SrSnP2O8 (space group P-3), neutral H interstitial, 36-atom cell, from the pure elements
functional: r2SCAN+D3(BJ)-ATM
energy of formation: 1.55 eV

PdHf2 (space group Fd-3m), neutral interstitial N atom, supercell size: 24 atoms, chemical potential limit: Hf-rich
functional: r2SCAN
remark: doubtful
energy of formation: -4.57 eV

Ge4Bi3InTe10 (space group Pm), neutral Te vacancy (site 5 of 10), 36-atom cell, from the pure elements
functional: HSE06
remark: doubtful: it includes the strain energy of another functional's geometry
energy of formation: 1.26 eV

Sc5SbTe5 (space group P-1), neutral antisite Te on the Sc sublattice (site 2 of 3), 33-atom supercell, referenced to the pure elements
functional: HSE06
remark: doubtful: it includes the strain energy of another functional's geometry
energy of formation: 2.49 eV

BiSr8Sb5 (space group I-4), neutral antisite Sb on the Sr sublattice (site 1 of 2), 28-atom supercell, referenced to the pure elements
functional: r2SCAN+SOC
remark: doubtful: it includes the strain energy of another functional's geometry
energy of formation: 2.04 eV

Al5Rh4Ir (space group P4/mmm), neutral Rh vacancy defect (site 1 of 2), 40-atom supercell, referenced to the pure elements
functional: r2SCAN
energy of formation: 2.33 eV

Pb8S5SeTe2 (space group P2/m), neutral Pb vacancy defect (next to 3 S, 2 Se and 1 Te), 32-atom supercell, referenced to the pure elements
functional: vdW-DF
remark: doubtful: it includes the strain energy of another functional's geometry
energy of formation: 2.65 eV

Ga2Te3 (space group Cm), neutral Te vacancy (2-fold site), 35-atom cell, Te-rich
functional: HSE06
remark: doubtful: it includes the strain energy of another functional's geometry
energy of formation: 1.05 eV

TiVWSi6 (space group P2), neutral Ti vacancy, 36-atom cell, from the pure elements
functional: r2SCAN+SOC
remark: doubtful: it includes the strain energy of another functional's geometry
energy of formation: 3.46 eV

Sr2TiPd3As4 (space group P-4m2), neutral Sr-on-Ti antisite, 40-atom cell, from the pure elements
functional: vdW-DF3-opt2
remark: doubtful: it includes the strain energy of another functional's geometry
energy of formation: 0.14 eV

AuBaGe (space group P63/mmc), neutral antisite Au on the Ge sublattice, 24-atom supercell, referenced to the pure elements
functional: HSE06
remark: doubtful: it includes the strain energy of another functional's geometry
energy of formation: -0.17 eV

GaAlPSb (space group P3m1), neutral Ga-on-P antisite (site 1 of 3), 48-atom cell, from the pure elements
functional: PET-OMat-S (machine-learned potential)
energy of formation: 1.88 eV

Al4Ga3As7 (space group Imm2), neutral antisite As on the Al sublattice (site 1 of 2), 28-atom supercell, referenced to the pure elements
functional: PBEsol
energy of formation: 2.22 eV

Bi3Sn3Cu4Au2 (space group P3m1), neutral Cu vacancy defect (site 1 of 4), 36-atom supercell, referenced to the pure elements
functional: PET-OMAD-S (machine-learned potential)
energy of formation: 0.18 eV

Al6GaPAs6 (space group R3m), neutral antisite As on the Al sublattice (site 3 of 6), 42-atom supercell, referenced to the pure elements
functional: LDA
remark: doubtful: it includes the strain energy of another functional's geometry
energy of formation: 2.33 eV

beryllium oxide (space group P63/m), neutral interstitial He atom, supercell size: 36 atoms, chemical potential limit: Be-rich
functional: HSE06
energy of formation: 0.40 eV